{"compound": "Mn3Ni2Sb2", "space_group": "P-4m2", "method": "r2SCAN", "largest atomic moment [μB]": 3.92, "magnetisation [T]": 0.52, "size of the spin polarisation at Fermi level [%]": 61, "lead of parallel spins over the best other order [meV per magnetic atom]": -188}
{"compound": "KSn2Te3", "space_group": "P-3m1", "method": "r2SCAN", "density [g/cm³]": 5.34, "energy above competing phases [meV/atom]": 30, "cohesive energy [eV/atom]": 2.89, "states at Fermi level [per eV per atom]": 0.65}
{"compound": "GeLi4O5", "space_group": "Pm", "method": "HSE06", "computed least direct gap [eV]": 4.08}
{"compound": "alpha-FeO4S", "method": "r2SCAN+U", "formation energy [eV/atom]": -1.6, "experiment": "formation enthalpy = -928.85 kJ/mol (298 K)"}
{"compound": "PI3", "space_group": "P63", "method": "r2SCAN+D4", "formation energy [eV/atom]": -0.1, "experiment": "formation enthalpy = -10.9 kcal/mol (hexagonal, 298 K)"}
{"compound": "Ba2NSnSr", "space_group": "R-3m", "method": "r2SCAN+rVV10", "magnetic moment [μB/atom]": 0.0}
{"compound": "HfOsSi", "space_group": "P-62m", "method": "LDA", "volume [Å³/atom]": 16}
{"compound": "Cl6CuK2Pd", "space_group": "Pc", "method": "r2SCAN+rVV10", "volume [Å³/atom]": 24}